Computed values

Sb4Te2Se in #12, neutral missing antimony atom (v_Sb) (site 4 of 4), 42-atom host supercell, chemical potentials taken from the elemental phases by rVV10 -> defect formation energy 1.5 eV
Cs2IrFCl5 in #107, neutral missing chlorine atom (v_Cl) (site 2 of 2), 36 atoms/cell by HSE06 -> net spin moment of the cell 3 μB, largest spin moment on one atom 0.589 μB
Ag3SbSe3 in #148, neutral helium interstitial (He_i), 28 atoms/cell by PBEsol -> largest shift of a host atom 0.093 Å
BaRhO6I in #149, (11-20) face, 5.2 Å slab by r²SCAN -> electron affinity 4.5 eV
Fe3Co5Pd2 in P3m1, Cu substituting for Fe (site 2 of 3), 16.7% Cu by HSE06 -> density of states within about 0.4 eV of the Fermi level 0.373 states/eV per atom, spin polarisation near the Fermi level -39.15 %, net spin moment of the cell 36.47 μB, largest spin moment on one atom 3.292 μB
Hg2GeSe4 in #82 by r²SCAN -> calculated widest gap near the Fermi level 0.810 eV, calculated gap between filled and empty levels 0.810 eV [measured: band gap = 1.17 eV (low-temperature tetragonal)]
CrPd2Au6 in #12, (001) face, 6.1 Å slab by PBEsol+DMFT (remark: not the ground state) -> largest lasting moment of a d shell in the paramagnet 4.436 μB, largest instantaneous moment of a d shell 4.505 μB
RhZn7 in #225, neutral rhodium on the zinc site (Rh_Zn) (next to 12 Zn), 32 atoms/cell by mBEEF -> density of states within about 0.4 eV of the Fermi level 0.355 states/eV per atom
CaAl2B2O7 in R32, Sn substituting for Al, 1 in 8 by vdW-DF-cx -> net spin moment of the cell 1 μB, largest spin moment on one atom 0.454 μB
Nb3V8Al in #156, titanium substituting for vanadium (Ti_V) (site 2 of 4), 1-in-24 replacement by r²SCAN -> density of states within about 0.4 eV of the Fermi level 1.105 states/eV per atom
monoclinic Pb2CoTeO6 in #12, neutral missing lead atom (v_Pb), 30 atoms/cell by B1WC -> calculated gap between filled and empty levels 0.823 eV, net spin moment of the cell 11 μB, largest spin moment on one atom 2.989 μB
Cd4SiGe3P4As4 in #1 by vdW-DF3-opt2 (remark: doubtful: it includes the strain energy of another functional's geometry) -> energy of formation -0.1 eV per atom
YSc3Al3N7 in #8, neutral missing aluminum atom (v_Al) (site 3 of 3), 42 atoms/cell by r²SCAN (remark: doubtful: the moment doesn't fit the electron count, so bands are partly filled on this k-mesh) -> net spin moment of the cell 2 μB, largest spin moment on one atom 0.494 μB
BaAg3Sb2 in #2, neutral missing silver atom (v_Ag) (next to 7 Ag and 3 Sb), 24 atoms/cell by r²SCAN -> mean outward shift of the defect site's first shell of neighbours -0.085 Å, largest shift of a host atom 0.600 Å
Ru3Ir2NiAl2, (110) film, thickness: approx. 8 Å, indexing: ordered cell, substitution: Cu for outermost Al by HSE06 -> density of states within about 0.2 eV of the Fermi level 0.641 states/eV per atom
MgGa12 in Im-3, neutral Ga-on-Mg antisite, 52-atom cell by PBEsol -> density of states within about 0.4 eV of the Fermi level 0.405 states/eV per atom
Fe5Si3 in #193, copper substituting for silicon (Cu_Si), 1-in-12 replacement by LDA -> density of states within about 0.4 eV of the Fermi level 0.919 states/eV per atom, spin polarisation near the Fermi level -47.16 %, net spin moment of the cell 34.04 μB, largest spin moment on one atom 2.363 μB
inverse perovskite Ca3SnO, bismuth substituting for tin (Bi_Sn), 1-in-8 replacement by vdW-DF-cx (remark: doubtful) -> substitution energy 0.0 eV
Zr3GaN in Cmcm, (110) surface, 6.4 Å film by LDA -> density of states within about 0.2 eV of the Fermi level 1.051 states/eV per atom
Fe6CoPd5 in Immm, (001) surface, 11.2 Å film by r²SCAN -> net moment 1.9 μB per atom
MgCd2Te3 in Cmc21, (110) surface, 9.0 Å film by sX-LDA -> calculated smallest direct gap 2.367 eV
W5Mo3 in #123, neutral missing tungsten atom (v_W) (site 1 of 3), in the molybdenum-rich limit, using a cell of 32 atoms by optB88-vdW (remark: doubtful: it includes the strain energy of another functional's geometry) -> defect formation energy 2.8 eV
BaSrZn2Sn2 in #164 by r²SCAN -> volume 30 Å³ per atom
CdHgSSe in #8, bromine substituting for sulfur (Br_S) (site 1 of 4), 1-in-8 replacement by r²SCAN -> lattice constant a 28.13 Å, lattice constant b 4.309 Å, lattice constant c 7.445 Å, mean distance from the doped site to its 4 nearest neighbours 2.962 Å, change in volume per atom 2.571 %